With HSE06 (partly with r2SCAN force constants) + T-matrix and Boltzmann transport, we obtain for the iron interstitial in 4H-SiC (space group P63mc) (4H structure, charge-neutral defect with 2 unpaired spins, mean over crystallographic directions) (remark: the same calculation in r2SCAN missed its lab check; leaves out scattering by the defect's spin or reorientation; from a small supercell, whose images affect the defect strongly) a 300 K lattice thermal conductivity at a defect density of 1E17 cm-3 of 468 W/m-K, a lattice component of the thermal conductivity at 300 K with 1 × 10¹⁸ defects per cm³ of 442 W/m-K, a lattice thermal conductivity at 300 K for a defect concentration of 1 × 10¹⁹ cm⁻³ of 326 W/m-K and a κ_latt(300 K) at a defect concentration of 1×10²⁰ cm⁻³ of 151 W/m-K. Calculations on P on Al's site in wurtzite AlN (space group P63mc) (charge +2, no free-carrier scattering, 1e20 defects/cm³) with r2SCAN + T-matrix and Boltzmann transport (remark: this method missed its lab check on dopants that give free carriers; the defect's scattering is probably a little low) yield a phonon thermal conductivity normal to the c-axis at 300 K of 271 W/m-K and a lattice thermal conductivity along the c axis at 300 K of 241 W/m-K. Calculations on Hf on Zn's site in wurtzite ZnO (space group P63mc) (charge +2, no free-carrier scattering, 1e20 defects/cm³) with PBEsol (partly with r2SCAN force constants) + T-matrix and Boltzmann transport (remark: the same calculation in r2SCAN missed its lab check on dopants that give free carriers; the defect's scattering is probably a little low; the change in the bonds probably reaches beyond the atoms calculated) yield a phonon thermal conductivity normal to the c-axis at 300 K of 24.8 W/m-K and a lattice thermal conductivity along the c axis at 300 K of 24.6 W/m-K. With PBEsol (partly with r2SCAN force constants) + T-matrix and Boltzmann transport, we obtain for gallium-site titanium in α-Ga2O3 (space group R-3c) (+1 charge state, excluding phonon scattering by free carriers, isotropic average) (remark: the same calculation in r2SCAN missed its lab check on dopants that give free carriers; the defect's scattering is probably a little low) a 300 K lattice thermal conductivity at a defect density of 1E17 cm-3 of 15.3 W/m-K, a lattice component of the thermal conductivity at 300 K with 1 × 10¹⁸ defects per cm³ of 15.2 W/m-K, a lattice thermal conductivity at 300 K for a defect concentration of 1 × 10¹⁹ cm⁻³ of 15.2 W/m-K, a κ_latt(300 K) at a defect concentration of 1×10²⁰ cm⁻³ of 14.7 W/m-K and a lattice thermal conductivity at 300 K for a defect concentration of 1 × 10²¹ cm⁻³ of 11.9 W/m-K.